Ti3W (P21/m); r²SCAN; shear modulus μ: 47 GPa; Young's modulus E: 127 GPa
rhombohedral AlVO3 (R3c); r²SCAN; shear modulus μ: 99 GPa; Young's modulus E: 261 GPa
orthorhombic CuNiVO4 (Cmcm); r2SCAN+U; shear modulus μ: 54 GPa; Young's modulus E: 144 GPa
cubic YBi3O6 (Ia-3); r2SCAN+U; shear modulus μ: 15 GPa; Young's modulus E: 45 GPa
orthorhombic NiPd2AlSi2 (Pnma); r²SCAN; shear modulus μ: 64 GPa; Young's modulus E: 170 GPa
monoclinic Y2GeO4 (C2/m); GGA-PBEsol; shear modulus μ: 55 GPa; Young's modulus E: 144 GPa
monoclinic ZrMo2O6 (P2_1/c); r²SCAN; shear modulus μ: 117 GPa; Young's modulus E: 305 GPa
monoclinic CuAlSi2O6 (C2/c); r²SCAN; shear modulus μ: 80 GPa; Young's modulus E: 205 GPa
triclinic Sc2Zr5GeSe14 (P-1); r²SCAN; shear modulus μ: 23 GPa; Young's modulus E: 55 GPa
rhombohedral Ti36N43 (R3); r²SCAN; shear modulus μ: 164 GPa; Young's modulus E: 399 GPa
monoclinic Ca3(AsO4)2 (C2/c); r²SCAN; shear modulus μ: 43 GPa; Young's modulus E: 112 GPa
triclinic Li2Mg2Hg3Al2S9 (P1); r2SCAN+rVV10; shear modulus μ: 19 GPa; Young's modulus E: 51 GPa
hexagonal KNb4Si8N16 (P-6m2); r²SCAN; shear modulus μ: 51 GPa; Young's modulus E: 129 GPa
orthorhombic Mo2Mn6Si2B3 (Pmmn); r²SCAN; shear modulus μ: 114 GPa; Young's modulus E: 278 GPa
cubic ThCu4Zn (F-43m); r²SCAN; shear modulus μ: 38 GPa; Young's modulus E: 103 GPa
Ga3Zr8Si5Te8 (Pm); r²SCAN; shear modulus μ: 33 GPa; Young's modulus E: 78 GPa
orthorhombic Pt2AgAu3 (Amm2); r²SCAN; shear modulus μ: 37 GPa; Young's modulus E: 103 GPa
rhombohedral Zr2W3Re (R-3m); r²SCAN; shear modulus μ: 96 GPa; Young's modulus E: 254 GPa
hexagonal TmMg7B16 (P6/mmm); r²SCAN; shear modulus μ: 128 GPa; Young's modulus E: 302 GPa
monoclinic Cs4NaSnWO3F9 (P2_1/m); r²SCAN; shear modulus μ: 13 GPa; Young's modulus E: 33 GPa
rhombohedral CoCu2Be8Al (R3m); r²SCAN; shear modulus μ: 150 GPa; Young's modulus E: 338 GPa
AgSn3Te4 (Pm-3m); r²SCAN; shear modulus μ: 22 GPa; Young's modulus E: 57 GPa
cubic MgNiH3 (Pm-3m); r²SCAN; shear modulus μ: 47 GPa; Young's modulus E: 125 GPa
cubic Y3Pd6Al2 (Im-3m); r²SCAN; shear modulus μ: 49 GPa; Young's modulus E: 128 GPa